Computed values

We ran B3LYP on TiSiO4 (P2) and found that its computed band gap is 5.96 eV.
When hexagonal CsCrI3 (cesium chromium triiodide) (#194) is calculated with PBE, the net moment is 0.80 μB per atom.
We ran PBEsol+D3(BJ) on triclinic SiPCl (#1) (-0.8% uniaxial strain along [001]) (remark: doubtful) and found that its mean electron mass is 0.95 electron masses.
When monoclinic PtNi3GeSi3 (#6) (-1.5% uniaxial strain along [100]) is calculated with PBE, the density of states within about 0.2 eV of the Fermi level is 0.303 states/eV per atom.
We ran PBE+U on orthorhombic BaVCrO4 (#59) and found that its energy of formation is -2.68 eV per atom.
When PdPtNi6 (Pmm2) is calculated with LDA, the density of states within about 0.2 eV of the Fermi level is 1.874 states/eV per atom, the spin polarisation near the Fermi level is -75.57 % and the largest spin moment on one atom is 0.674 μB.
We ran PBEsol on tetragonal MgPbS2 (#123) and found that its lattice constant a is 3.979 Å, its lattice constant c is 5.614 Å, its density is 5.524 g/cm³ and its mean distance to the nearest neighbour is 2.807 Å.
We ran PBE+D3(BJ) on monoclinic GaTaSe4 (#10) (+1.5% uniaxial strain along [001]) and found that its density of states within about 0.2 eV of the Fermi level is 0.302 states/eV per atom, its energy relative to the unstrained cell is 1.229 meV/atom and its uniaxial stress, positive in tension is 1.222 GPa.
When a sheet of Sn4S3Se (+1.5% biaxial strain in its plane) is calculated with PBEsol, the energy relative to the unstrained cell is 3.113 meV/atom and the mean in-plane stress, positive in tension is 1.539 N/m.
When cubic LiGa3 (#221) (on the lattice of LiAl3) is calculated with r²SCAN, the density of states within about 0.2 eV of the Fermi level is 0.302 states/eV per atom.
We ran PET-OMat-S (machine-learned potential) on cubic Fe3PdN (#221) and found that its bulk modulus is 167 GPa.
We ran r²SCAN on tetragonal NaCuS (#129) (remark: without LO-TO splitting) and found that its top optical phonon is 268 cm⁻¹.